DFT results

We ran r²SCAN on interstitial Re (Reᵢ) diffusion in cubic CTi [Fm-3m] and found that its Q_B(Re, TS) from Bader charge analysis is 0.69 e, its magnetic moment of Re at the transition state is 0 μ_B, its defect relaxation volume in the saddle-point configuration is 28.3 Å³, its shortest Re–C separation in the transition-state geometry is 1.90 angstrom and its shortest Re–Ti separation in the transition-state geometry is 2.19 angstrom.